{"formula": "reaction CH3OH* → CH3O* + H* on Rh(211) precovered with 1.7 hfac per nm²", "case": "1.78 nm² cell, hfac: hexafluoroacetylacetonate", "xc": "RPBE//rev-vdW-DF2", "remark": "the layer has a lower arrangement that the search missed; the search may have missed a lower arrangement of the layer; any barrier to entering the layer is left out", "transition-state energy referenced to the vapour-phase reactant [eV]": 0.55}
{"formula": "Ru(acac)3* → Ru(acac)2* + acac* on O-precovered Ru(0001) (5.0 O/nm²)", "case": "1.59 nm² cell, acac: acetylacetonate", "xc": "RPBE//rev-vdW-DF2", "remark": "the barrier may be far too high, as the path may not begin at the reactant's lowest pose; any barrier to entering the layer is left out; DFT didn't follow the whole path", "transition-state energy referenced to the vapour-phase reactant [eV]": 2.86}
{"formula": "the reaction CH3CH(CH3)OH* → CH3CH(CH3)O* + H* on Mo(110) precovered with 3.6 PF3 per nm²", "case": "1.12 nm² cell", "xc": "rev-vdW-DF2", "remark": "this method missed its lab check on clean surfaces' barriers; any barrier to entering the layer is left out", "transition-state energy referenced to the vapour-phase reactant [eV]": -0.95}
{"formula": "reaction IrCp(CO)2* → Ir(CO)2* + (Cp)* on Ir(111) precovered with 5.0 O per nm²", "case": "periodic surface cell of 1.61 square nanometres", "xc": "RPBE//rev-vdW-DF2", "remark": "DFT didn't follow the whole path", "transition-state energy referenced to the vapour-phase reactant [eV]": 0.01, "transition-state destabilization relative to the clean surface, both energies referenced to the gas (positive = less stable) [eV]": 0.94}